Calculated properties

compound; space group; system; functional; remark; phonon frequency at 50% cumulative lattice thermal conductivity [THz]; cutoff phonon mean free path for 50% accumulation of κ_lat [nm]
ZnInGaO4; R3m; Ti substituting for In (Ti_{In}), single-mode RTA at T = 300 K, ordered approximant, net defect charge +1 e, 1×10²⁶ defects/m³, e-ph scattering omitted; HSE06 (partly with r2SCAN force constants) + T-matrix and Boltzmann transport; "the same calculation in r2SCAN missed its lab check on dopants that give free carriers; the defect's scattering is probably a little low; the change in the bonds probably reaches beyond the atoms calculated; the real, disordered material conducts heat much less well"; 1.7; 220
diamond (C); -; Se at a substitutional site (Se_{C}), defects of charge +2 at 1×10²⁰ cm⁻³, 300 K, single-mode relaxation time approximation, no scattering by free electrons or holes; HSE06 (partly with r2SCAN force constants) + T-matrix and Boltzmann transport; "the same calculation in r2SCAN missed its lab check on dopants that give free carriers; from a small supercell, whose images affect the defect strongly"; 6.3; 350
w-AlN; -; Ca substituting for Al (Ca_{Al}), defects of charge -1 at 1×10²⁰ cm⁻³, 300 K, single-mode relaxation time approximation, no scattering by free electrons or holes; PBEsol (partly with r2SCAN force constants) + T-matrix and Boltzmann transport; "the same calculation in r2SCAN missed its lab check on dopants that give free carriers; the defect's scattering is probably a little low"; 3.4; 210
3C-GaP; -; W substituting for Ga (W_{Ga}), within the relaxation time approximation at 300 K, 1 × 10^20 defects per cm^3, each with charge +1 and 2 unpaired electrons, no scattering by free carriers; r2SCAN + T-matrix and Boltzmann transport; "this method missed its lab check on dopants that give free carriers; the defect's scattering is probably a little low; leaves out scattering by the defect's spin or reorientation"; 1.4; 480
3C-SiC; F-43m; Cu substituting for C (Cu_{C}), BTE-RTA, T = 300 K, n_def = 1 × 10^20 cm^-3, charge q = +3, Cu relaxed into a vacancy–Cu_i-like complex, phonon–electron scattering omitted; HSE06 (partly with r2SCAN force constants) + T-matrix and Boltzmann transport; "the same calculation in r2SCAN missed its lab check on dopants that give free carriers; the defect's scattering is probably a little low; may not be converged in the phonon mesh; from a small supercell, whose images affect the defect strongly"; 1.9; 3700
diamond cubic Si; Fd-3m; Br on Si's site, charge +1, no free-carrier scattering, 1e20 defects/cm³, 300 K, relaxation-time approximation; PBEsol (partly with r2SCAN force constants) + T-matrix and Boltzmann transport; "the same calculation in r2SCAN missed its lab check on dopants that give free carriers; rough, as its electronic state depends on the k-points"; 1.3; 1300
alpha-Al2O3; R-3c; C substituting for O (C_{O}), BTE-RTA, T = 300 K, n_def = 1 × 10^20 cm^-3, charge q = +4, C relaxed into a vacancy–C_i-like complex, phonon–electron scattering omitted; PBEsol (partly with r2SCAN force constants) + T-matrix and Boltzmann transport; "the same calculation in r2SCAN missed its lab check on dopants that give free carriers; the defect's scattering is probably a little low"; 3.5; 72
α-GaN; -; Nb substituting for Ga (Nb_{Ga}), defects of charge +2 at 1×10²⁰ cm⁻³, 300 K, single-mode relaxation time approximation, no scattering by free electrons or holes; HSE06 (partly with r2SCAN force constants) + T-matrix and Boltzmann transport; "the same calculation in r2SCAN missed its lab check on dopants that give free carriers; the defect's scattering is probably a little low; from a small supercell, whose images affect the defect strongly"; 2.4; 750
zinc-blende GaSb; F-43m; Ge substituting for Sb (Ge_{Sb}), defects of charge -1 at 1×10²⁰ cm⁻³, 300 K, single-mode relaxation time approximation, no scattering by free electrons or holes; HSE06 (partly with r2SCAN force constants) + T-matrix and Boltzmann transport; "the same calculation in r2SCAN missed its lab check on dopants that give free carriers; the defect's scattering is probably a little low"; 1.2; 650
AlSb; F-43m; Cu on Al's site, charge -2, no free-carrier scattering, 1e20 defects/cm³, 300 K, relaxation-time approximation; r2SCAN + T-matrix and Boltzmann transport; "this method missed its lab check on dopants that give free carriers; the defect's scattering is probably a little low"; 1.4; 280
beta-Ga2O3; C2/m; Ni on Ga's site, octahedral Ga site, charge -1, 2 unpaired electrons, no free-carrier scattering, 1e20 defects/cm³, 300 K, relaxation-time approximation; PBEsol (partly with r2SCAN force constants) + T-matrix and Boltzmann transport; "the same calculation in r2SCAN missed its lab check on dopants that give free carriers; the defect's scattering is probably a little low; leaves out scattering by the defect's spin or reorientation"; 2.2; 75
monoclinic HfO2; P21/c; Ta on Hf's site, charge +1, no free-carrier scattering, 1e20 defects/cm³, 300 K, relaxation-time approximation; r2SCAN + T-matrix and Boltzmann transport; "this method missed its lab check on dopants that give free carriers; the defect's scattering is probably a little low; the change in the bonds probably reaches beyond the atoms calculated; the host's anharmonic force constants fit less well than usual"; 2.3; 41
cubic BAs; F-43m; Fe substituting for B (Fe_{B}), defects of charge +1 at 1×10²⁰ cm⁻³, 300 K, single-mode relaxation time approximation, no scattering by free electrons or holes; HSE06 (partly with r2SCAN force constants) + T-matrix and Boltzmann transport; "the same calculation in r2SCAN missed its lab check on dopants that give free carriers; from a small supercell, whose images affect the defect strongly"; 3.7; 220
zinc-blende InP; -; Mo substituting for In (Mo_{In}), within the relaxation time approximation at 300 K, 1 × 10^20 defects per cm^3, each with charge +1 and 2 unpaired electrons, no scattering by free carriers; r2SCAN + T-matrix and Boltzmann transport; "this method missed its lab check on dopants that give free carriers; the defect's scattering is probably a little low; leaves out scattering by the defect's spin or reorientation"; 1.3; 540
MgO; Fm-3m; interstitial B, charge +3, no free-carrier scattering, 1e20 defects/cm³, 300 K, relaxation-time approximation; HSE06 (partly with r2SCAN force constants) + T-matrix and Boltzmann transport; "the same calculation in r2SCAN missed its lab check on dopants that give free carriers; the defect's scattering is probably a little low"; 5.0; 33
zinc-blende BP; F-43m; Cr substituting for B (Cr_{B}), within the relaxation time approximation at 300 K, 1 × 10^20 defects per cm^3, each with charge +1 and 2 unpaired electrons, no scattering by free carriers; PBEsol (partly with r2SCAN force constants) + T-matrix and Boltzmann transport; "the same calculation in r2SCAN missed its lab check on dopants that give free carriers; leaves out scattering by the defect's spin or reorientation; from a small supercell, whose images affect the defect strongly"; 2.8; 490
bromellite (BeO); -; H substituting for O (H_{O}), defects of charge +1 at 1×10²⁰ cm⁻³, 300 K, single-mode relaxation time approximation, no scattering by free electrons or holes; r2SCAN + T-matrix and Boltzmann transport; "this method missed its lab check on dopants that give free carriers; the defect's scattering is probably a little low"; 8.3; 51
beta-Si3N4; P63/m; interstitial Li, charge +1, no free-carrier scattering, 1e20 defects/cm³, 300 K, relaxation-time approximation; HSE06 (partly with r2SCAN force constants) + T-matrix and Boltzmann transport; "the same calculation in r2SCAN missed its lab check on dopants that give free carriers; the defect's scattering is probably a little low; this method makes the pure crystal's conductivity far too high; rough, as an atom is too loosely held to be harmonic"; 4.7; 250
zinc-blende Ge0.5Si0.5; F-43m; Se substituting for Ge (Se_{Ge}), single-mode RTA at T = 300 K, ordered approximant, net defect charge +2 e, 1×10²⁶ defects/m³, e-ph scattering omitted; PBEsol (partly with r2SCAN force constants) + T-matrix and Boltzmann transport; "the same calculation in r2SCAN missed its lab check on dopants that give free carriers; from a small supercell, whose images affect the defect strongly; the real, disordered material conducts heat much less well"; 1.8; 830